Calculated properties

Formula, Symmetry, Case, Theory, Remark, Result
hydroxylated monoclinic ZrO2(-111) surface (4.5 bridging OH/nm²), -, "Cl atom (bonded to Mo; one of 2 alike) of intact adsorbed MoOCl4, adsorption density 0.75 nm⁻²", PBEsol ΔSCF on r2SCAN+rVV10 geometries, "its lab check passed, but had no case like this; a bond of the surface opens", "Cl 2p3/2 core-level binding energy (CLBE, from the surface's pre-adsorption vacuum level, aligned to one measured peak) 202.93 eV"
monoclinic Ga2O3, -, "Si-for-Ga substitution adjacent to a Ca-for-Ga substitution, charge +1, spin 1/2, on the Ga site with 4 O at a mean 1.84 Å and the Ga site with 6 O at a mean 2.00 Å, about C1 symmetry, nucleus: Ga with 4 O at 1.81 to 1.91 Å, 1.91 Å from the atom with the most spin", r2SCAN on HSE06 geometries, -, C_Q(⁶⁹Ga) 33.6 MHz; atomic spin population (Voronoi partitioning) -0.006 electrons
Si2N2O, Cmc2_1, "B-for-Si substitution adjacent to an Al-for-Si substitution, charge +1, spin 3/2, about C1 symmetry, nucleus: Si with 1 O at 1.61 Å and 3 N at 1.69 to 1.78 Å, 1.78 Å from the atom with the most spin", DD-PBE0 on HSE06 geometries, the isotropic part lacks core polarization, ²⁹Si a_iso 10.2 MHz; axial spin-dipolar term b of the ²⁹Si A-tensor (A∥ = a_iso + 2b) -0.13 MHz
an extra Ta atom in amorphous Si3N4, -, Fermi level at mid-gap, PBEsol on r2SCAN geometries, not checked against measurements; a learned potential made the glass; the guest binds to a flaw of the glass in some cells, preferred charge state 1 e
hexagonal La2O3, -, "N-for-O substitution adjacent to an Al-for-La substitution, charge 0, spin 1/2, on the O site with 6 La at a mean 2.73 Å, about Cs symmetry, nucleus: N with 5 La at 2.43 to 2.75 Å, part of the defect and with the most spin", HSE06, this charge is never the stable one, N_p↑ − N_p↓ in the atom's PAW sphere 0.537 electrons
gaseous Mo(CO)5(CNMe), -, name: pentacarbonyl(methyl isocyanide)molybdenum, G0W0@ωB97X-D3(BJ)//ωB97X-D3(BJ), not checked against measurements, "ionization energy of occupied level 13, counted from the highest, degenerate levels grouped 18.8 eV; ionization energy of occupied level 14, counted from the highest, degenerate levels grouped 18.9 eV; ionization energy of occupied level 15, counted from the highest, degenerate levels grouped 25.4 eV; ionization energy of occupied level 16, counted from the highest, degenerate levels grouped 30.2 eV; ionization energy of occupied level 17, counted from the highest, degenerate levels grouped 34.1 eV"
Ta on the Al site at the (112)[1-10] symmetric tilt grain boundary in θ-CuAl2, -, "segregation site: most open Al, boundary area per solute atom = 0.83 nm²", r2SCAN, not checked against measurements, energy of the segregated solute minus that of the solute on a substitutional site in bulk CuAl2 -0.02 eV
"splitting of CH3CNCH2* into CH3CN* and CH2* on the (010) face of NiSi terminated by nickel and silicon (b the shortest axis, c the longest)", -, -, optB88-vdW//rev-vdW-DF2, the same calculation in rev-vdW-DF2 missed its lab check, activation energy from the adsorbed reactant 1.06 eV
TS of the protolysis MoBr4(g) + HCl(g) → MoBr3Cl(g) + HBr(g), -, reaction in the triplet state, ωB97X-D3(BJ), -, distance between the Mo and Br atoms of the bond being broken 2.52 Å; Mo-Br Mayer bond order (breaking bond) 0.89; distance between the H and Cl atoms of the bond being broken 1.32 Å; H-Cl Mayer bond order (breaking bond) 0.85; interatomic distance R(Mo-Cl) of the incipient bond 2.52 Å; Mayer bond order of the incipient Mo···Cl bond 0.53
amorphous indium gallium zinc oxide with an atomic ratio of In:Ga:Zn = 3:2:1, -, "O atom (bonded to 1 In and 2 Ga; to 1 In, 2 Ga and 1 Zn without the defect; 3.58 Å from the defect) at an O vacancy (charge +2; the missing O was bonded to 1 In and 2 Ga; nearest metals In at 2.2 Å, Ga at 2.4 Å, Ga at 3.2 Å, In at 3.7 Å and Ga at 3.8 Å)", LAK on r2SCAN geometries, such values missed their lab check; a learned potential made the glass, C_Q (e²qQ/h) of ¹⁷O 4.88 MHz
reaction MoCp(CO)2(NO)* → MoCp(CO)(NO)* + CO* on Mo(110) precovered with 9.1 CO per nm², -, in-plane cell area 1.75 nm², harmonic transition-state theory on RPBE//rev-vdW-DF2, "the barrier may be too high, as the path starts above the reactants' lowest state; any barrier to entering the layer is left out; may be too fast, as any rise to the separated fragments isn't counted", "log10 of the reactive sticking probability at 300 °C, assuming no blocking by the layer -10.8"
an O vacancy in amorphous InGaZnO4 of low density (5.24 g/cm³), -, 168-atom sample no. 1, HISS + transition-state theory with r2SCAN prefactors, a learned potential made the glass; not checked against measurements; corrected for the glass's own relaxation, "trap-limited defect diffusivity at 100 °C as log10(D in cm²/s), E_F at the CBM, trapping in charge state 0 -36.9"
InAl3P4, P-43m, "Au-for-Al substitution, ordered compound, μ_i set to the pure elements", rev-vdW-DF2 with HSE06 band edges, not checked against measurements, defect formation energy with E_F halfway between the VBM and CBM 2.75 eV; stable charge state q at midgap E_F -1 e
bixbyite In2O3, Ia-3, "Zr on In's site next to a vacancy of In, charge -1, spin 1/2, on the In site with 6 O at a mean 2.18 Å and the In site with 6 O at a mean 2.19 Å, about C1 symmetry, nucleus: O with 4 In at 2.16 to 2.22 Å, 2.66 Å from the atom with the most spin", HSE06, "this charge is never the stable one; the sign means little, as η is near 1", electric quadrupole interaction constant eQV_zz/h of O-17 -1.35 MHz; η_Q 0.98
dissociation of adsorbed Al(CH3)2Cl into adsorbed Al(CH3)2 and adsorbed Cl on the Al-terminated (100) surface of RuAl precovered with 2.5 ethylcyclopentadienyl (EtCp) per nm², -, in-plane cell area 1.61 nm², optB88-vdW//rev-vdW-DF2, "the same calculation in rev-vdW-DF2 missed its lab check on clean surfaces' barriers; the saddle has no imaginary mode on a rigid slab; the layer rearranges into a higher form than its reference, and a lower one may exist; the search may have missed a lower arrangement of the layer", activation energy from the adsorbed reactant 0.28 eV
Al2SbAs, P-4m2, "Pd-for-Al substitution, alloy with an ordered atomic arrangement", r2SCAN+rVV10, -, palladium Bader net charge at a total defect charge of +1 -0.20 e; palladium Bader net charge at a total defect charge of 0 -0.23 e
Si-Si bond cleavage in Si(SiH3)(OH)2-SiH3 (a cluster model of silicon) by HF in aqueous solution, -, "etchant 1 mol dm⁻³, 1 additional explicit solvent water, associative mechanism", PBE0-D3(BJ)/SMD//B3LYP-D4, this method missed its lab check, "Gibbs free energy of the reactant complex relative to the separated reactants at 25 °C 17.9 kJ mol⁻¹; G_rel of the 1st TS (Si–F formation with 2-fold H transfer, 25 °C, separated reactants as reference) 76.7 kJ mol⁻¹; ΔG of the adduct intermediate with respect to the separate reactants at 25 °C 57.1 kJ mol⁻¹; G_rel(TS2) for Si-Si scission and H transfer (T = 25 °C, isolated reactants = 0) 93.6 kJ mol⁻¹; ΔG of the product complex vs. separated reactants (25 °C) -95.9 kJ mol⁻¹"
RhH(CO)4(a) → Rh(CO)4(a) + H(a) on the Rh(111) facet, -, -, harmonic transition-state theory on optB88-vdW//rev-vdW-DF2, the same calculation in rev-vdW-DF2 missed its lab check on barriers; a ligand is bound by another atom than usual; it probably has a faster way to split, "log₁₀(k_−1/s⁻¹), reverse step, per site with θ = 1 for each reacting adsorbate, T = 300 °C 6.2"
Ag, Fm-3m, "unsupported 1.19-nm-thick nanosheet with (111) faces, made, 5-atomic-layer slab, ordered N adsorption on the top side at a coverage of 6.9 × 10¹⁴ atoms/cm²", r2SCAN, "this method missed its lab check on elements' work functions; magnetic here, unlike the bulk, perhaps spuriously; the adsorbed layer is unstable against desorbing as molecules", average work function of the top and bottom surfaces 5.29 eV
a-HfO2-coated a-In3GaZn2O8, -, In atom (bonded to 5 O at 2.05 to 2.34 Å and 1 F at 2.32 Å; bonded to the added F; 3.3 Å into the amorphous In3GaZn2O8 from the interface) at an O vacancy with added F (charge +1; 2.8 Å into the amorphous In3GaZn2O8 from the interface) in a stack, r2SCAN ΔSCF on HSE06 geometries, atoms' shifts narrowly missed their lab check; one small model of the interface, defect-induced shift in the In 3d binding energy of the same atom 0.40 eV
CuInP2S6-type monolayer of AgLaP2S6, -, "P down, relaxed from a polar starting geometry", r2SCAN+rVV10, not checked against measurements; another form is lower than the polar one, "thickness between the outermost atomic planes 3.36 Å; 2D polarization P_z (+z upward, normal to the layers) -2.35 pC/m; electrostatic potential step ΔV (upper minus lower vacuum) -0.266 V"
"HCl-treated TiO2 anatase (101) (bare before treatment, 7.8 HCl/nm² adsorbed)", -, "reaction HCl(g) → HCl(surface, split or whole), surface area of 1.16 nm² per cell", r2SCAN+rVV10, "not checked against measurements; a rebuilt layer, which a real surface needn't reach", mean differential reaction energy over the range from zero to this coverage -0.98 eV; average reaction energy from 5.2 per nm² to this coverage -0.38 eV
bromellite (BeO), -, "F-for-O substitution, total spin moment of 1 μB in the 0 charge state and 0 μB in the -1 charge state", HSE06, one charge is never the lowest (negative U); such values missed their lab check, photoluminescence linewidth at 0 K for recombination of a valence-band hole with the defect in charge state -1 0.93 eV
Si-terminated NbSi2(10-12) with one Si atom in the surface plane replaced by Rh, -, optimized geometry has Rh off its nominal site, rev-vdW-DF2, "metastable, as the impurity lies lower away from the site", Rh z-coordinate relative to the top atoms of the clean slab (positive towards vacuum) 0.11 Å; Δr(Rh) relative to the lattice site 1.42 Å; shortest Rh–Si distance 2.29 Å; shortest Rh–Nb distance 2.64 Å; partial charge on Rh from Bader analysis -1.06 e; largest shift in a host atom's position 0.40 Å